Simulation summary

rhombohedral Ba2Ca2H9Rb in R-3m, no. 166, (11-23) facet
functional: r2SCAN+rVV10
surface energy γ: 0.47 J/m²

RhPtSb in Pnma, (101) surface
functional: r²SCAN
surface energy γ: 1.19 J/m²